First-principles data

formula; symmetry; method; result; observed
CaPd₂GeSi; I4mm, tetragonal; MACE-MPA-0 (machine-learned potential); "elastic constant C44 36.76 GPa; Poisson's ratio (Hill average) 0.337; longitudinal speed of sound in a polycrystal 4.526 km/s; transverse speed of sound in a polycrystal 2.242 km/s; elastic Debye temperature 284.1 K"; -
SbInSe₃; R3c, rhombohedral; vdW-DF; elastic constant C44 1.21 GPa; -
ScZrZn₂; Fm3̄m, cubic; HSE; "elastic constant C44 84.65 GPa; Poisson's ratio (Hill average) 0.261; longitudinal speed of sound in a polycrystal 5.268 km/s; transverse speed of sound in a polycrystal 2.998 km/s; elastic Debye temperature 374.3 K"; -
MgGeO3; R32; rigid-ion Morse (force field); "elastic constant C44 87.86 GPa; Poisson's ratio (Hill average) 0.289; longitudinal speed of sound in a polycrystal 8.144 km/s; transverse speed of sound in a polycrystal 4.434 km/s; elastic Debye temperature 688.3 K"; MgGeO3 (ilmenite structure, R-3): longitudinal speed of sound 7.97 km/s (polycrystal), transverse speed of sound 4.21 km/s (polycrystal)
Rb₃K₂AgBi₂; R3̄m, rhombohedral; GGA-PBEsol; "elastic constant C44 3.11 GPa; highest zone-centre vibration of the computed cell 163.3 cm⁻¹; Poisson's ratio (Hill average) 0.302; longitudinal speed of sound in a polycrystal 2.255 km/s; transverse speed of sound in a polycrystal 1.200 km/s; elastic Debye temperature 116.6 K"; -
HgZn₇S₆Te₂; P3m1, trigonal; GGA-PBEsol; "elastic constant C44 22.77 GPa; Poisson's ratio (Hill average) 0.320; longitudinal speed of sound in a polycrystal 4.394 km/s; transverse speed of sound in a polycrystal 2.259 km/s; elastic Debye temperature 268.8 K"; -
In₃Al₂PAs₄; R3m, rhombohedral; PET-MAD-S 1.6 (machine-learned potential); "elastic constant C44 27.43 GPa; Poisson's ratio (Hill average) 0.287; Vickers hardness (empirical estimate) 4.711 GPa; longitudinal speed of sound in a polycrystal 4.700 km/s; transverse speed of sound in a polycrystal 2.570 km/s; elastic Debye temperature 289.4 K"; -
LiScSeTe; P3m1, trigonal; GGA-PBEsol; "elastic constant C44 -0.16 GPa; shear modulus (Hill average) 7.80 GPa; Young's modulus (Hill average) 22.01 GPa; Poisson's ratio (Hill average) 0.411"; -
SrCaSb; I4/mmm, tetragonal; LDA+SOC; "elastic constant C44 22.72 GPa; Poisson's ratio (Hill average) 0.213; longitudinal speed of sound in a polycrystal 4.134 km/s; transverse speed of sound in a polycrystal 2.497 km/s; elastic Debye temperature 259.2 K"; -
Sn₃Ge₄; R3̄m, rhombohedral; PET-OMAD-S (machine-learned potential); "elastic constant C44 21.38 GPa; Poisson's ratio (Hill average) 0.292; Vickers hardness (empirical estimate) 3.702 GPa; longitudinal speed of sound in a polycrystal 3.882 km/s; transverse speed of sound in a polycrystal 2.104 km/s; elastic Debye temperature 231.0 K"; -
NiPt₃Au₄; R3̄m, rhombohedral; MACE-MPA-0 (machine-learned potential); "elastic constant C44 32.12 GPa; highest zone-centre vibration of the computed cell 180.1 cm⁻¹; energy of mixing from PtAu and NiAu in the R-3m structure -7.940 meV/atom; Poisson's ratio (Hill average) 0.389; longitudinal speed of sound in a polycrystal 3.619 km/s; transverse speed of sound in a polycrystal 1.545 km/s"; -
InGa2AlSb4; I-42m; rVV10; "elastic constant C44 30.60 GPa; Poisson's ratio (Hill average) 0.264; Vickers hardness (empirical estimate) 3.614 GPa; longitudinal speed of sound in a polycrystal 3.868 km/s; transverse speed of sound in a polycrystal 2.191 km/s; elastic Debye temperature 228.5 K"; -
W5MoN6; P-6m2; MACE-MPA-0 (machine-learned potential); "elastic constant C44 189.8 GPa; Poisson's ratio (Hill average) 0.308; longitudinal speed of sound in a polycrystal 7.030 km/s; transverse speed of sound in a polycrystal 3.704 km/s; elastic Debye temperature 575.0 K"; -
CuAuZnGeTe₄; I4̄, tetragonal; PET-MAD-S 1.6 (machine-learned potential); "elastic constant C44 25.19 GPa; Poisson's ratio (Hill average) 0.343; longitudinal speed of sound in a polycrystal 3.428 km/s; transverse speed of sound in a polycrystal 1.675 km/s; elastic Debye temperature 183.2 K"; -
Sc₃Si₅; P6̄2m, hexagonal; MACE-MPA-0 (machine-learned potential); "elastic constant C44 81.01 GPa; Poisson's ratio (Hill average) 0.215; longitudinal speed of sound in a polycrystal 7.229 km/s; transverse speed of sound in a polycrystal 4.354 km/s; elastic Debye temperature 560.0 K"; -
KAgPtF₆; P312, trigonal; PET-MAD-S 1.6+D3(BJ) (machine-learned potential); "elastic constant C44 12.34 GPa; Poisson's ratio (Hill average) 0.392; longitudinal speed of sound in a polycrystal 2.516 km/s; transverse speed of sound in a polycrystal 1.061 km/s; elastic Debye temperature 137.8 K"; -
TiSi₂C₃; P3m1, trigonal; PET-OMAD-S (machine-learned potential); "elastic constant C44 43.72 GPa; Poisson's ratio (Hill average) 0.302"; -
Sr₄SbBiO; I4mm, tetragonal; MACE-MPA-0+D3(BJ) (machine-learned potential); "elastic constant C44 21.70 GPa; Poisson's ratio (Hill average) 0.239; longitudinal speed of sound in a polycrystal 3.818 km/s; transverse speed of sound in a polycrystal 2.235 km/s; elastic Debye temperature 236.6 K"; -
HfNiZn₂; F4̄3m, cubic; GGA-PBEsol; "elastic constant C44 71.49 GPa; Poisson's ratio (Hill average) 0.367; longitudinal speed of sound in a polycrystal 4.323 km/s; transverse speed of sound in a polycrystal 1.979 km/s; elastic Debye temperature 274.4 K"; -
Ca2Pd3Sn2; R3m; PET-OMAD-S (machine-learned potential); "elastic constant C44 33.99 GPa; Poisson's ratio (Hill average) 0.327; longitudinal speed of sound in a polycrystal 3.974 km/s; transverse speed of sound in a polycrystal 2.015 km/s; elastic Debye temperature 244.8 K"; -
LiTiPdIn; F4̄3m, cubic; BEEF-vdW; "elastic constant C44 77.28 GPa; Poisson's ratio (Hill average) 0.289; longitudinal speed of sound in a polycrystal 4.844 km/s; transverse speed of sound in a polycrystal 2.639 km/s; elastic Debye temperature 344.9 K"; -
Cd₂Zn₅Se₇; R3m, rhombohedral; Stillinger-Weber (force field); "elastic constant C44 24.15 GPa; Poisson's ratio (Hill average) 0.295; longitudinal speed of sound in a polycrystal 4.325 km/s; transverse speed of sound in a polycrystal 2.331 km/s; elastic Debye temperature 268.2 K"; -
Ca2Rh6GaSnGe2; P-6m2; SevenNet-0 (machine-learned potential); "elastic constant C44 48.03 GPa; highest zone-centre vibration of the computed cell 307.4 cm⁻¹; Poisson's ratio (Hill average) 0.363; longitudinal speed of sound in a polycrystal 4.925 km/s; transverse speed of sound in a polycrystal 2.282 km/s; elastic Debye temperature 290.3 K"; -
ScPtPdZn; I4̄m2, tetragonal; MACE-MPA-0 (machine-learned potential); "elastic constant C44 76.71 GPa; Poisson's ratio (Hill average) 0.339; longitudinal speed of sound in a polycrystal 4.454 km/s; transverse speed of sound in a polycrystal 2.198 km/s; elastic Debye temperature 290.8 K"; -
RuNiMgGa; F4̄3m, cubic; HISS; "elastic constant C44 112.8 GPa; Poisson's ratio (Hill average) 0.252; longitudinal speed of sound in a polycrystal 6.094 km/s; transverse speed of sound in a polycrystal 3.508 km/s; elastic Debye temperature 493.0 K"; -
LiCo₂P₂; I4/mmm, tetragonal; SevenNet-l3i5 (machine-learned potential); "elastic constant C44 44.03 GPa; Poisson's ratio (Hill average) 0.310; longitudinal speed of sound in a polycrystal 6.334 km/s; transverse speed of sound in a polycrystal 3.321 km/s; elastic Debye temperature 479.4 K"; -
InAlPSb; P4̄m2, tetragonal; SG4; "elastic constant C44 35.35 GPa; Poisson's ratio (Hill average) 0.303; Vickers hardness (empirical estimate) 4.158 GPa; longitudinal speed of sound in a polycrystal 4.623 km/s; transverse speed of sound in a polycrystal 2.458 km/s; elastic Debye temperature 273.2 K"; -
CaIn₂Se₄; Fd3̄m, cubic; GGA-PBEsol; "elastic constant C44 20.00 GPa; Poisson's ratio (Hill average) 0.417"; -
Mg₂CdZnTe₄; P4̄2m, tetragonal; SevenNet-0 (machine-learned potential); "elastic constant C44 14.46 GPa; Poisson's ratio (Hill average) 0.361; longitudinal speed of sound in a polycrystal 3.341 km/s; transverse speed of sound in a polycrystal 1.560 km/s; elastic Debye temperature 162.1 K"; -
MgSnSe2; R-3m; PET-OMAD-S (machine-learned potential); "elastic constant C44 38.71 GPa; Poisson's ratio (Hill average) 0.291; longitudinal speed of sound in a polycrystal 4.193 km/s; transverse speed of sound in a polycrystal 2.278 km/s; elastic Debye temperature 264.2 K"; -
ScCuSi; P6₃/mmc, hexagonal; PET-MAD-S 1.6 (machine-learned potential); "elastic constant C44 71.32 GPa; Poisson's ratio (Hill average) 0.239; longitudinal speed of sound in a polycrystal 6.240 km/s; transverse speed of sound in a polycrystal 3.656 km/s; elastic Debye temperature 480.9 K"; -
Li₂BaCaSb₂; P3̄m1, trigonal; PET-OMat-S (machine-learned potential); "elastic constant C44 26.00 GPa; Poisson's ratio (Hill average) 0.188; longitudinal speed of sound in a polycrystal 3.968 km/s; transverse speed of sound in a polycrystal 2.459 km/s; elastic Debye temperature 265.2 K"; -